DFT results

HfMoN2 (P-6m2, no. 187) (-1.5% biaxial strain in the (0001) plane) was studied in PET-OMAD-S (machine-learned potential), where its wavenumber of the lowest-lying optical phonon at the Brillouin zone centre (negative if imaginary) equals 109.3 cm^-1.

Li9Ge4 (P63/mmc, no. 194) (+2.4% uniaxial strain along [0001]) was studied in DFT (PBE), where its lattice parameter along the a axis equals 4.478 Å, its unit cell dimension c equals 24.37 Å, its density equals 2.770 g/cm^3, its average nearest-neighbor distance equals 2.641 Å, its distance from germanium to the closest atom in its first coordination shell equals 2.443 Å and its maximum first-shell bond length around germanium equals 3.224 Å. When unstrained Li9Ge4 (Cmcm) is measured, the density is 2.62 g/cm³ (directly measured, not X-ray density).

L10 NiFe (P4/mmm) was studied in DFT (PBE) (remark: without LO-TO splitting), where its maximum zone-center phonon frequency (no LO-TO splitting) equals 285 cm^-1.

MoCrSi2 (P21) (+1.6% biaxial strain in the (100) plane) was studied in DFT (PBEsol), where its calculated bandgap equals 0.0 eV.